Computed values

* BaGeSr [F-43m]: PET-OMat-S (machine-learned potential) shear modulus (Hill average) 9.99 GPa, Young's modulus (Hill average) 26.18 GPa, elastic constant C11 50.30 GPa, elastic constant C12 9.27 GPa, elastic constant C44 5.90 GPa, Poisson's ratio (Hill average) 0.310